Computed values

compound & symmetry & theory & result \\
\hline
manganese tungsten oxide & #109 & r²SCAN+U & total magnetic moment per atom 0.00 Bohr magnetons per atom \\
CaNb$_2$S$_6$ & P$\bar{1}$ & DFT-r2SCAN & largest site-resolved magnetic moment 0.28 μB; magnetization 0.00 T; absolute DOS spin polarization at E$_F$ 1 %; FM stabilisation energy against the most favourable competing order -11 meV per magnetic atom \\
Ag$_2$MgSnS$_4$ & P$\bar{4}$2m & DFT-r2SCAN & heat of formation -0.65 eV/atom \\
CsMn$_2$SbBr$_2$ & P222 & DFT-r2SCAN & total magnetic moment per atom 0.00 Bohr magnetons per atom \\
ScV$_2$Ge & I4$_1$/amd & DFT-r2SCAN & density 5.59 g/cm3; ΔE vs. competing phases 51 meV atom⁻¹; energy of cohesion 4.79 eV/atom; density of states at the Fermi energy 0.61 per eV per atom \\
LiAlW2N4 & P-3m1 & DFT-HSE06 & theoretical energy band gap 0.91 eV \\
Ca$_3$Ag$_4$Au$_3$ & Pnma & DFT-r2SCAN & theoretical energy band gap 0.00 eV \\
Au$_2$Sn$_2$O$_3$ & P$\bar{1}$ & r²SCAN+rVV10 & volume 14.7 Å^3/atom \\
Bi$_5$O$_7$I & Ibca & DD-r²SCANH with spin-orbit coupling & excess of the smallest direct bandgap over the fundamental bandgap at the DD-r2SCANH level 0.11 eV \\
Ag2ZnCoS3 & Pm & r²SCAN+rVV10 & density 5.90 g/cm3; ΔE vs. competing phases 70 meV atom⁻¹; energy of cohesion 3.62 eV/atom; density of states at the Fermi energy 0.08 per eV per atom \\
(021) Ti$_3$BO surface & Pnma & DFT-r2SCAN & specific surface energy 2.41 J/m^2 \\
InHf$_3$N$_5$ & Cm & DFT-r2SCAN & volume 13.2 Å^3/atom \\